Computed values

- pyrite-type germanium oxide: rigid-ion Morse (force field) ΔE relative to the rutile structure 334.8 meV/atom
- HfO2 (I41/amd): PBEsol ΔE relative to the rutile structure 332.0 meV/atom